DFT results

Within DFT-r2SCAN, interstitial O near the a-HfO2/a-In2O3 interface (1.0 Å into the amorphous In2O3 from interface 1, bonded to 1 Hf + 2 In at charge +2, bonded to 2 Hf + 2 In at charge -2) (remark: one site in one model; shallow levels aren't counted; the defect moves or rebonds away from this site; its depth differs with its charge) is found to have a stable charge with the Fermi level at the VBM of amorphous In2O3 of 2 e and a stable charge with the Fermi level at the CBM of amorphous In2O3 of -2 e.